DFT results

revTPSS run on orthorhombic gallium niobate [P2_12_12, No. 18] finished: hole effective mass (harmonic mean over directions) = 1.736 m0
optPBE-vdW run on Au3PSe4 [I-42m] (remark: without LO-TO splitting) finished: top zone-centre optical mode = 294 cm-1
r2SCAN run on half-Heusler ErPdBi (remark: doubtful) finished: N(E) within ~0.4 eV of E_F = 1.471 states/eV per atom, spin polarisation in the vicinity of the Fermi level = -92.75 %
HSEsol run on CaEuPdPtGe6 [Amm2] finished: magnetic moment = 0.7 Bohr magnetons per atom
r2SCAN run on tetragonal AuPt2Zn [I-4m2, No. 119], biaxially strained by -1% in the (001) plane (remark: without LO-TO splitting) finished: top zone-centre optical mode = 174 cm-1
LDA run on cubic TiAuAl [F-43m, No. 216] finished: theoretical band gap = 0.8 eV
PBEsol run on ZnTe [P6422], +2.25% uniaxial strain along [0001], other dimensions held finished: theoretical E_g^dir = 0.515 eV; vs expt.: unstrained ZnTe (cubic, F-43m): band gap = 2.2 eV (298 K)
PBEsol run on orthorhombic NbW3 [Immm, No. 71], at a pressure of 4 GPa (remark: without LO-TO splitting) finished: top zone-centre optical mode = 269 cm-1
LDA run on trigonal Lu2H2ClI3 [P3m1, No. 156] finished: hole effective mass (harmonic mean over directions) = 1.082 m0
HSE12s+SOC run on monoclinic Ti3TaGe2 [P2/m, No. 10] finished: N(E) within ~0.4 eV of E_F = 0.545 states/eV per atom
vdW-DF2 run on Cu5Ge [Cmmm] finished: N(E) within ~0.2 eV of E_F = 0.336 states/eV per atom
PBEsol run on tetragonal SrAg2O2 [I4_1/amd, No. 141] finished: average ε_∞ = 6.280, orientationally averaged refractive index in the long-wavelength limit = 2.506
r²SCAN0 run on chalcopyrite CuBSe2 [I-42d] finished: theoretical band gap = 3.2 eV
r2SCAN run on tetragonal ScNbMoGa [P4mm, No. 99], biaxially strained by +1% in the (110) plane finished: N(E) within ~0.2 eV of E_F = 0.646 states/eV per atom, mean Fermi velocity ⟨v_F⟩ = 3.431 10⁵ m/s, E_strain = 2.014 meV per atom, avg. in-plane stress (+ = tension) = 1.836 GPa
HSE06 run on rhombohedral Sr3VPO8 [R3m, No. 160] (remark: without LO-TO splitting) finished: top zone-centre optical mode = 1055 cm-1
BLYP run on Fe4Ga3 [I4/mmm], on the lattice of Fe4Al3 finished: theoretical band gap = 0.0 eV
HSE06 run on MgCdHg2Se4 [I-42m], -0.8% uniaxial strain along [100] finished: lattice constant c = 12.21 Å, crystal density = 6.219 g/cc, mean nearest-neighbor separation = 2.614 Å, smallest first-neighbour distance of magnesium = 2.582 Å, distance from Mg to its farthest first-shell neighbor = 2.582 Å, average Poisson strain = 0.332 %
HSE06 run on tetragonal SrNi2B2N [I4/mmm, No. 139], lattice parameters set to SrRh2B2N values finished: N(E) within ~0.2 eV of E_F = 0.376 states/eV per atom
HSE06 run on orthorhombic InGa2P3 [C222_1, No. 20] finished: theoretical band gap = 2.1 eV
HSE06 run on IrPt4 [I4/m] finished: V/N = 15 Å^3/atom
MACE-MPA-0 (machine-learned potential) run on hexagonal ZrNbRuC [P6_3mc, No. 186] (remark: without LO-TO splitting) finished: top zone-centre optical mode = 525 cm-1
r2SCAN run on rhombohedral cesium hafnium bromide [R-3m, No. 166] finished: crystal density = 4.645 g/cc, mean nearest-neighbor separation = 2.899 Å, lattice parameter a = 7.758 Å, lattice constant c = 19.01 Å, Cs-site bond length averaged over the 5 nearest neighbours = 3.881 Å
vdW-DF2 run on cubic carbon ditelluride [Pa-3, No. 205] finished: lowest zone-center optical phonon frequency (negative if imaginary) = 15.85 cm-1
LDA+U run on BiFeO3 [R-3c] finished: magnetic moment = 1.0 Bohr magnetons per atom; vs expt.: BiFeO3 (perovskite): saturation moment per atom = 0.01 μB (in a saturating field, 5 K, weak ferromagnetism of canted antiferromagnet, epitaxial film, SQUID magnetometry)